DFT results

An In atom (bonded to 6 O; 3.83 Å from the defect) at interstitial H (charge -1; as a hydroxyl; nearest metals In at 2.7 Å, In at 2.8 Å, In at 2.9 Å, In at 3.2 Å and In at 3.7 Å) in In<sub>2</sub>O<sub>3</sub> with an amorphous structure was studied in HSE06 on r2SCAN geometries (remark: such values missed their lab check, which had only other elements; a learned potential made the glass; metals trap two of the electrons, and in HSE06 such forms are almost never as stable as charge +1; the sign means little, as η is near 1), where its ¹¹⁵In quadrupolar coupling constant C_Q equals 249 MHz.

Within LAK on r2SCAN geometries, an In atom (bonded to 5 O; to 6 O without the defect; 2.47 Å from the defect) at interstitial H (charge -1; as a hydroxyl; nearest metals In at 2.4 Å, In at 2.5 Å, In at 2.6 Å, Zn at 2.6 Å and In at 2.9 Å) in amorphous In-Zn oxide (In:Zn = 2:1) (remark: such values missed their lab check, which had only other elements; a learned potential made the glass; the structure isn't a minimum in HSE06; it may ionize in a larger cell; metals trap two of the electrons, and in HSE06 such forms are almost never as stable as charge +1; includes a lasting rearrangement of the glass) is found to have a ¹¹⁵In quadrupolar coupling constant C_Q of 211 MHz.

Within LAK on r2SCAN geometries, an In atom (bonded to 5 O at 2.03 to 2.26 Å) in amorphous phase of In-Ga-Zn-O with 10:1:1 cation stoichiometry (sample 5, generated by quenching, no defect introduced) (remark: such values missed their lab check, which had only other elements; a learned potential made the glass) is found to have a ¹¹⁵In quadrupolar coupling constant C_Q of 237 MHz.

An In atom (bonded to 6 O at 2.06 to 2.42 Å) in amorphous InGaO_x (In/Ga = 1/1) (sample 5, generated by quenching, no defect introduced) was studied in LAK on r2SCAN geometries (remark: such values missed their lab check, which had only other elements; a learned potential made the glass), where its ¹¹⁵In quadrupolar coupling constant C_Q equals -95 MHz.

An In atom (with a share of the trapped electrons; neighbours O at 2.12, 2.21 and 2.28 Å; nearest metal In at 3.28 Å; 3.05 Å from the defect) at an O vacancy holding one H (charge -1; as H on metal; the missing O was bonded to 2 In and 1 Ga; nearest metals Ga at 1.9 Å, In at 2.2 Å, In at 2.3 Å, In at 3.0 Å and In at 3.6 Å) in amorphous In-Ga oxide (In:Ga = 2:1) was studied in r2SCAN meta-GGA (remark: such values missed their lab check, which had only other elements; a learned potential made the glass; it may ionize in a larger cell; metals trap two of the electrons, and in HSE06 such forms are almost never as stable as charge +1; includes a lasting rearrangement of the glass), where its ¹¹⁵In quadrupolar coupling constant C_Q equals -288 MHz and its asymmetry parameter of the nuclear quadrupole interaction equals 0.84.

An In atom (bonded to 5 O at 2.08 to 2.19 Å) (the lower in coupling of 2 such) in amorphous In-Ga-Zn oxide (In:Ga:Zn = 5:1:6) (defect-free, quenched sample 6) was studied in LAK on r2SCAN geometries (remark: such values missed their lab check, which had only other elements; a learned potential made the glass), where its ¹¹⁵In quadrupolar coupling constant C_Q equals 42 MHz.

An In atom (bonded to 6 O at 2.10 to 2.55 Å) in amorphous InGaZnO4 (cooled at 3 K/ps) (defect-free, quenched sample 6) was studied in LAK on r2SCAN geometries (remark: such values missed their lab check, which had only other elements; a learned potential made the glass; the sign means little, as η is near 1), where its ¹¹⁵In quadrupolar coupling constant C_Q equals -248 MHz.

Within LAK on r2SCAN geometries, an In atom (bonded to 4 O; to 5 O without the defect; 2.73 Å from the defect) at an O vacancy holding one H (charge +1; as H on metal; the missing O was bonded to 2 In and 1 Ga; nearest metals Ga at 1.9 Å, In at 2.7 Å, Ga at 3.0 Å, Ga at 3.2 Å and In at 3.2 Å) in amorphous In-Ga oxide (In:Ga = 1:2) (remark: such values missed their lab check, which had only other elements; a learned potential made the glass; the sign means little, as η is near 1) is found to have a ¹¹⁵In quadrupolar coupling constant C_Q of 283 MHz.

An In atom (bonded to 7 O; to 6 O without the defect; 1.92 Å from the defect) at an O vacancy with one H 6.8 Å away (charge +1; as H on metal; the missing O was bonded to 2 In, 1 Ga and 1 Zn; the metals nearest to the vacant site are Zn at 1.9 Å, In at 1.9 Å, Ga at 2.3 Å, In at 2.5 Å and In at 3.4 Å) in amorphous phase of In-Ga-Zn-O with 3:2:1 cation stoichiometry was studied in LAK on r2SCAN geometries (remark: such values missed their lab check, which had only other elements; a learned potential made the glass; includes a lasting rearrangement of the glass), where its ¹¹⁵In quadrupolar coupling constant C_Q equals 101 MHz.

Within HSE06 on r2SCAN geometries, an In atom (with a share of the trapped electrons; neighbours O at 2.10, 2.20, 2.33 and 2.42 Å; nearest metal In at 2.78 Å; 1.88 Å from the defect) at an O vacancy (charge 0; the missing O was bonded to 3 In and 1 Ga; nearest metals In at 1.9 Å, In at 2.1 Å, In at 2.3 Å, Ga at 2.9 Å and Zn at 3.3 Å) in amorphous phase of In-Ga-Zn-O with 3:1:2 cation stoichiometry (remark: such values missed their lab check, which had only other elements; a learned potential made the glass) is found to have a ¹¹⁵In quadrupolar coupling constant C_Q of -389 MHz and an asymmetry parameter of the nuclear quadrupole interaction of 0.31.

An In atom (bonded to 5 O; 3.92 Å from the defect) at interstitial H (charge -1; as H on metal; nearest metals In at 1.8 Å, In at 1.9 Å, Zn at 2.8 Å, Ga at 2.9 Å and Zn at 3.2 Å) in amorphous phase of In-Ga-Zn-O with 5:1:3 cation stoichiometry was studied in LAK on r2SCAN geometries (remark: such values missed their lab check, which had only other elements; a learned potential made the glass; usually not the lowest form at this charge; the sign means little, as η is near 1), where its ¹¹⁵In quadrupolar coupling constant C_Q equals -251 MHz.

An In atom (bonded to 6 O at 2.07 to 2.34 Å) in amorphous In-Ga-Zn oxide (In:Ga:Zn = 2:1:3) (defect-free, quenched sample 7) was studied in LAK on r2SCAN geometries (remark: such values missed their lab check, which had only other elements; a learned potential made the glass; the sign means little, as η is near 1), where its ¹¹⁵In quadrupolar coupling constant C_Q equals 206 MHz.